crystal  symmetry  case  method  remark  result
CaMg5As4  P-3m1  (10-12) surface, ending in Mg over Mg and As, from the bulk band edges  DFT (r2SCAN)  -  CBM depth below vacuum 2.3 eV
Bi2Ga4O9  Pbam, no. 55  neutral V_{O} center, under O-rich conditions, 8i site with fractional coordinates 0.13, 0.79, 0.24  DFT (r2SCAN)  -  energy of formation 4.2 eV
Si2N2O (disilicon dinitride oxide)  Cmc2_1, no. 36  V_{Si}-V_{O} pair  hybrid DFT (HSE06)  the host may rearrange around v_O–v_Si(+2); a lower state of v_O–v_Si(+2) may be missing  total spin moment for q = +2 0 μB
Ba4TiSb4  P4_2/nmc, no. 137  Sm_{Ba} center  r2SCAN+rVV10 with HSE06 band edges  -  non-4f unpaired-electron count for net charge +1 0.00; non-4f unpaired-electron count for net charge 0 1